baddeleyite-type HfO2, Si_Hf–V_O complex, at the O site with 3 Hf neighbors (average distance 2.08 Å), spin moment 0 μB in the -2 charge state and 1 μB in the -3 charge state, with the -3 charge state in a metastable structure by r²SCAN (remark: a lower electronic state was found; it has rearranged away from the named sites; one charge is never the lowest (negative U); the host also self-traps holes; such energies were too low in their lab check) -> vertical luminescence energy for valence-band hole capture, initial defect charge -3 3.59 eV
beta-SiC, Mg_Si center, M_tot = 1 μ_B at q = -1, M_tot = 0 μ_B at q = -2 by DD-r2SCAN (remark: such values missed their lab check) -> Eem^vert (e⁻ capture, initial q = -1) 0.73 eV, vertical electron photoionization energy of the defect in charge state -2 1.57 eV, vertical luminescence energy for valence-band hole capture, initial defect charge -2 1.03 eV, vertical optical ionization energy, hole to the valence band, initial charge state -1 1.88 eV